* amorphous In-Ga oxide (In:Ga = 2:1), In atom (bonded to 6 O; 3.86 Å from the defect) at an O vacancy holding one H (charge +1; as H on metal; the missing O was bonded to 1 In and 2 Ga; nearest metals Ga at 1.9 Å, Ga at 2.5 Å, In at 2.6 Å, In at 2.9 Å and Ga at 3.6 Å): HSE06 on r2SCAN geometries (remark: such values missed their lab check, which had only other elements; a learned potential made the glass; the sign means little, as η is near 1) quadrupole coupling constant C_Q of ¹¹⁵In 178 MHz
* amorphous multicomponent oxide with In, Ga and Zn cations in a mole ratio of 10:1:1, In atom (bonded to 5 O; 3.95 Å from the defect) at an O vacancy (charge 0; the missing O was bonded to 2 In and 1 Ga; nearest metals In at 1.7 Å, Ga at 1.8 Å, In at 2.6 Å, Zn at 3.7 Å and Ga at 3.8 Å): DFT-r2SCAN (remark: such values missed their lab check, which had only other elements; a learned potential made the glass) quadrupole coupling constant C_Q of ¹¹⁵In -187 MHz, asymmetry parameter η of the electric field gradient tensor 0.84
* amorphous In2O3 (a-In2O3), In atom (bonded to 6 O; 3.95 Å from the defect) at an O vacancy holding two H (charge 0; as two H on metals; the missing O was bonded to 4 In; nearest metals In at 2.1 Å, In at 2.2 Å, In at 2.4 Å, In at 2.9 Å and In at 3.9 Å): LAK on r2SCAN geometries (remark: such values missed their lab check, which had only other elements; a learned potential made the glass) quadrupole coupling constant C_Q of ¹¹⁵In -151 MHz
* amorphous multicomponent oxide with In, Ga and Zn cations in a mole ratio of 2:1:1, In atom (bonded to 6 O; 4.00 Å from the defect) at interstitial H (charge -1; as a hydroxyl; nearest metals Zn at 2.6 Å, Ga at 2.7 Å, In at 2.7 Å, In at 2.7 Å and Zn at 3.1 Å): DFT-r2SCAN (remark: such values missed their lab check, which had only other elements; a learned potential made the glass; it may ionize in a larger cell; metals trap two of the electrons, and in HSE06 such forms are almost never as stable as charge +1) quadrupole coupling constant C_Q of ¹¹⁵In -96 MHz, asymmetry parameter η of the electric field gradient tensor 0.76
* amorphous multicomponent oxide with In, Ga and Zn cations in a mole ratio of 2:1:2, In atom (bonded to 5 O; to 6 O without the defect; 2.62 Å from the defect) at an O vacancy (charge 0; the missing O was bonded to 3 In and 1 Zn; nearest metals In at 1.7 Å, Zn at 1.8 Å, In at 2.1 Å, In at 2.6 Å and Zn at 3.5 Å): LAK on r2SCAN geometries (remark: such values missed their lab check, which had only other elements; a learned potential made the glass) quadrupole coupling constant C_Q of ¹¹⁵In 172 MHz
* amorphous multicomponent oxide with In, Ga and Zn cations in a mole ratio of 5:1:6, In atom (neighbours O at 2.15, 2.18, 2.20, 2.23 and 2.27 Å; H at 1.96 Å; nearest metal Zn at 3.01 Å; 1.96 Å from the defect) at an O vacancy holding one H (charge +1; as H on metal; the missing O was bonded to 3 In; nearest metals In at 2.1 Å, In at 2.3 Å, In at 2.5 Å, Zn at 3.4 Å and In at 3.5 Å): LAK on r2SCAN geometries (remark: such values missed their lab check, which had only other elements; a learned potential made the glass) quadrupole coupling constant C_Q of ¹¹⁵In 138 MHz, asymmetry parameter η of the electric field gradient tensor 0.18
* amorphous In-Zn oxide (In:Zn = 1:5), In atom (bonded to 5 O at 2.08 to 2.24 Å), defect-free, quenched sample 5: DFT-r2SCAN (remark: such values missed their lab check, which had only other elements; a learned potential made the glass) quadrupole coupling constant C_Q of ¹¹⁵In -180 MHz, asymmetry parameter η of the electric field gradient tensor 0.53
* amorphous In-Zn-O with In:Zn = 1:1, In atom (bonded to 4 O; 3.00 Å from the defect) at an O vacancy holding two H (charge +2; as one H on metal and a hydroxyl; the missing O was bonded to 2 In and 2 Zn; nearest metals Zn at 1.9 Å, In at 2.1 Å, Zn at 2.6 Å, In at 3.0 Å and In at 3.6 Å): HSE06 on r2SCAN geometries (remark: such values missed their lab check, which had only other elements; a learned potential made the glass) quadrupole coupling constant C_Q of ¹¹⁵In -346 MHz
* amorphous In-Ga-O with In:Ga = 3:1, In atom (with a share of the trapped electrons; neighbours O at 2.04, 2.10, 2.12, 2.24 and 2.37 Å; nearest metal Ga at 3.12 Å; 2.25 Å from the defect) at an O vacancy (charge 0; the missing O was bonded to 2 In and 2 Ga; nearest metals Ga at 1.7 Å, In at 2.3 Å, Ga at 2.4 Å, In at 2.5 Å and Ga at 3.5 Å): LAK on r2SCAN geometries (remark: such values missed their lab check, which had only other elements; a learned potential made the glass; the structure isn't a minimum in HSE06; it may ionize in a larger cell) quadrupole coupling constant C_Q of ¹¹⁵In -291 MHz, asymmetry parameter η of the electric field gradient tensor 0.37
* amorphous multicomponent oxide with In, Ga and Zn cations in a mole ratio of 4:1:1, In atom (bonded to 6 O; 2.66 Å from the defect) at interstitial H (charge -1; as a hydroxyl; nearest metals In at 2.6 Å, In at 2.7 Å, In at 2.7 Å, In at 3.0 Å and In at 3.1 Å): DFT-r2SCAN (remark: such values missed their lab check, which had only other elements; a learned potential made the glass; it may ionize in a larger cell; metals trap two of the electrons, and in HSE06 such forms are almost never as stable as charge +1) quadrupole coupling constant C_Q of ¹¹⁵In -135 MHz, asymmetry parameter η of the electric field gradient tensor 0.81
* amorphous In-Zn-O with In:Zn = 2:1, In atom (with a share of the trapped electrons; neighbours O at 2.12, 2.16, 2.24 and 2.26 Å; nearest metal In at 2.92 Å; 2.81 Å from the defect) at interstitial H (charge -1; as a hydroxyl; nearest metals Zn at 2.5 Å, Zn at 2.6 Å, Zn at 2.6 Å, In at 2.7 Å and In at 2.8 Å): DFT-r2SCAN (remark: such values missed their lab check, which had only other elements; a learned potential made the glass; it may ionize in a larger cell; metals trap two of the electrons, and in HSE06 such forms are almost never as stable as charge +1; the sign means little, as η is near 1) quadrupole coupling constant C_Q of ¹¹⁵In -219 MHz, asymmetry parameter η of the electric field gradient tensor 0.96
* amorphous multicomponent oxide with In, Ga and Zn cations in a mole ratio of 1:2:1, In atom (bonded to 5 O; 2.00 Å from the defect) at an O vacancy (charge +2; the missing O was bonded to 1 In and 3 Ga; nearest metals In at 2.0 Å, Ga at 2.3 Å, Ga at 2.3 Å, Ga at 2.6 Å and Ga at 3.4 Å): HSE06 on r2SCAN geometries (remark: such values missed their lab check, which had only other elements; a learned potential made the glass; includes a lasting rearrangement of the glass) quadrupole coupling constant C_Q of ¹¹⁵In 197 MHz
* amorphous In-Ga-O with In:Ga = 1:2, In atom (bonded to 5 O; 3.69 Å from the defect) at interstitial H (charge +1; as a hydroxyl; nearest metals Ga at 2.4 Å, Ga at 2.5 Å, In at 3.0 Å, Ga at 3.2 Å and Ga at 3.3 Å): DFT-r2SCAN (remark: such values missed their lab check, which had only other elements; a learned potential made the glass; includes a lasting rearrangement of the glass) quadrupole coupling constant C_Q of ¹¹⁵In -206 MHz, asymmetry parameter η of the electric field gradient tensor 0.84
* amorphous In-Zn-O with In:Zn = 5:1, In atom (bonded to 5 O at 2.09 to 2.22 Å) (the higher in coupling of 2 such), sample 6, generated by quenching, no defect introduced: DFT-r2SCAN (remark: such values missed their lab check, which had only other elements; a learned potential made the glass) quadrupole coupling constant C_Q of ¹¹⁵In 241 MHz, asymmetry parameter η of the electric field gradient tensor 0.25
* amorphous In-Ga-O with In:Ga = 1:1, In atom (bonded to 6 O at 2.03 to 2.23 Å), sample 7, generated by quenching, no defect introduced: DFT-r2SCAN (remark: such values missed their lab check, which had only other elements; a learned potential made the glass; the sign means little, as η is near 1) quadrupole coupling constant C_Q of ¹¹⁵In 115 MHz, asymmetry parameter η of the electric field gradient tensor 0.95
* amorphous multicomponent oxide with In, Ga and Zn cations in a mole ratio of 3:1:1, In atom (neighbours O at 2.11, 2.12, 2.18, 2.19 and 2.45 Å; H at 1.85 Å; nearest metal Zn at 3.18 Å; 1.85 Å from the defect) at an O vacancy holding one H (charge -1; as H on metal; the missing O was bonded to 3 In and 1 Zn; nearest metals In at 2.0 Å, Zn at 2.2 Å, In at 2.3 Å, In at 2.3 Å and Ga at 3.0 Å): HSE06 on r2SCAN geometries (remark: such values missed their lab check, which had only other elements; a learned potential made the glass; it may ionize in a larger cell; metals trap two of the electrons, and in HSE06 such forms are almost never as stable as charge +1; includes a lasting rearrangement of the glass) quadrupole coupling constant C_Q of ¹¹⁵In 227 MHz, asymmetry parameter η of the electric field gradient tensor 0.79
* amorphous multicomponent oxide with In, Ga and Zn cations in a mole ratio of 2:1:3, In atom (bonded to 6 O at 2.10 to 2.37 Å), sample 3, generated by quenching, no defect introduced: HSE06 on r2SCAN geometries (remark: such values missed their lab check, which had only other elements; a learned potential made the glass; the sign means little, as η is near 1) quadrupole coupling constant C_Q of ¹¹⁵In 198 MHz
* amorphous multicomponent oxide with In, Ga and Zn cations in a mole ratio of 3:2:1, In atom (bonded to 6 O at 2.04 to 2.35 Å) (the higher in coupling of 2 such), sample 5, generated by quenching, no defect introduced: HSE06 on r2SCAN geometries (remark: such values missed their lab check, which had only other elements; a learned potential made the glass) quadrupole coupling constant C_Q of ¹¹⁵In 296 MHz
* amorphous In-Ga-O with In:Ga = 1:5, In atom (with a share of the trapped electrons; neighbours O at 2.19, 2.22, 2.32 and 2.33 Å; nearest metal Ga at 2.78 Å; 2.63 Å from the defect) at interstitial H (charge -1; as a hydroxyl; nearest metals Ga at 2.4 Å, In at 2.6 Å, Ga at 2.7 Å, Ga at 2.9 Å and Ga at 2.9 Å): HSE06 on r2SCAN geometries (remark: such values missed their lab check, which had only other elements; a learned potential made the glass; metals trap two of the electrons, and in HSE06 such forms are almost never as stable as charge +1) quadrupole coupling constant C_Q of ¹¹⁵In -367 MHz, asymmetry parameter η of the electric field gradient tensor 0.67
* amorphous In-Zn-O with In:Zn = 1:3, In atom (bonded to 5 O at 2.10 to 2.12 Å), sample 5, generated by quenching, no defect introduced: HSE06 on r2SCAN geometries (remark: such values missed their lab check, which had only other elements; a learned potential made the glass) quadrupole coupling constant C_Q of ¹¹⁵In 185 MHz
* amorphous multicomponent oxide with In, Ga and Zn cations in a mole ratio of 2:3:1, In atom (bonded to 5 O at 2.07 to 2.17 Å), sample 6, generated by quenching, no defect introduced: HSE06 on r2SCAN geometries (remark: such values missed their lab check, which had only other elements; a learned potential made the glass) quadrupole coupling constant C_Q of ¹¹⁵In 293 MHz
* amorphous multicomponent oxide with In, Ga and Zn cations in a mole ratio of 1:4:1, In atom (bonded to 6 O; 3.28 Å from the defect) at an O vacancy holding one H (charge +1; as H on metal; the missing O was bonded to 1 In, 1 Ga and 2 Zn; nearest metals Zn at 1.9 Å, Zn at 1.9 Å, In at 2.2 Å, Ga at 2.5 Å and Ga at 3.6 Å): LAK on r2SCAN geometries (remark: such values missed their lab check, which had only other elements; a learned potential made the glass; the sign means little, as η is near 1) quadrupole coupling constant C_Q of ¹¹⁵In 256 MHz